CdHg$_{4}$S$_{5}$(11$\bar{2}$0) surface (R3m, #160), 6.2 Å film
functional: DFT-PBEsol
ionization potential: 5.58 eV

HfTiS4 (C2/c), sheet, 1 layer
functional: DFT-PBE
ionization potential: 6.26 eV